HSE06 (relaxed in HSE06) predicts that H interstitial in amorphous In-Sn-Zn-O (In:Sn:Zn = 1:1:1) (per-site values, averaged) (remark: a learned potential made the glass; probably too shallow; leaves out levels buried in the valence band, so may be too shallow) has a filled Kohn-Sham level of H relative to the conduction band minimum (charge -1) of -1.70 eV.
PBEsol on r2SCAN+rVV10 geometries gives a free-standing (010) film of 6 cation layers cut from polar orthorhombic (Pca21) ZrO2 (polar axis c, 2×1 cell, bare, doped with 2 Y for Zr and 1 O vacancy per 54 Å² cell, dopants in the middle layers) (remark: not checked against measurements; the doped film is only metastable; includes a rearrangement of a face) a solution energy (taking up bixbyite Y2O3 and giving off monoclinic ZrO2) of -0.201 eV per Y and a magnitude of the change on doping in the vacuum-level step of 0.09 eV.
DFT-r2SCAN gives (Y, Ta) co-doped monoclinic Hf0.5Zr0.5O2 (P21/c) with 6.25% Y and 6.25% Ta on the cation sites (epitaxially strained to the (001) plane of the polar phase at -2% biaxial strain, in its own lowest-energy orientation, single Hf14Zr14Y2Ta2O64 SQS) (remark: not checked against measurements) an energy relative to the polar Pca21 film of -39.1 meV per formula unit.
DFT-HSE06 predicts that an iron–indium defect pair (FeGa–InGa) in wurtzite GaN (spin-polarized, total moment 5 μB at charge state 0 and 4 μB at charge state -1, not the lowest-energy structure but a metastable one at charge state -1) (remark: such barriers missed their lab check, and real ones can be far lower) has a classical capture barrier from the configuration-coordinate curves (electron capture at charge 0) of 0.00 eV, a Marcus capture barrier (electron capture at charge 0) of 0.00 eV, a classical capture barrier from the configuration-coordinate curves (hole capture at charge -1) of 2.24 eV and a Marcus capture barrier (hole capture at charge -1) of 2.26 eV.
r2SCAN+rVV10 gives a single Mg adatom at a B step (with a triangular microfacet) of Al(111) (remark: this method missed its lab check on barriers) a hopping barrier on the upper terrace of 0.064 eV, a hopping barrier along the step's foot of 0.290 eV, a barrier for descending the step by a hop, from its upper edge of 0.154 eV, a Ehrlich-Schwoebel barrier by a hop (descent saddle less terrace saddle) of 0.185 eV, a barrier for descending the step by exchange, from its upper edge of 0.066 eV and a Ehrlich-Schwoebel barrier by exchange (descent saddle less terrace saddle) of 0.098 eV.
detailed balance with unit sticking on r2SCAN+rVV10//rev-vdW-DF2 predicts that Ir(MeCp)(cod) adsorbed on Ir(100) (cod: 1,5-cyclooctadiene) (remark: the same calculation in rev-vdW-DF2 missed its lab check on binding energies) has a log10 of the desorption rate constant in s⁻¹ (200 °C) of -4.2, a log10 of the desorption rate constant in s⁻¹ (300 °C) of -0.4 and a log10 of the desorption rate constant in s⁻¹ (400 °C) of 2.3.
DFT-r2SCAN predicts that a silicon–tungsten defect pair (SiHf–WHf) in baddeleyite-type HfO2 (lowest-energy configuration for each charge state) (remark: not checked against measurements) has a relaxation volume (charge 0) of -2.8 Å³.
DFT-HSE06 gives B on Be's site in wurtzite BeO [P63mc] (net spin 0 μB at charge -3 and 1 μB at charge -4, in a metastable form at charge -3) (remark: the same atoms are lower as another defect; an unsure charge correction; such values missed their lab check) a relaxation energy (charge -3, from the geometry of charge -4) of 1.59 eV, a Huang Rhys factor (charge -3, from the geometry of charge -4) of 22, an effective phonon energy (charge -3, along the -3/-4 configuration coordinate) of 62 meV, a relaxation energy (charge -4, from the geometry of charge -3) of 1.83 eV, a Huang Rhys factor (charge -4, from the geometry of charge -3) of 25 and an effective phonon energy (charge -4, along the -3/-4 configuration coordinate) of 66 meV.